We ran DFT (PBEsol) on MnNiO2 (No. 141) and found that its formation energy from the elements is -1.11 eV atom⁻¹.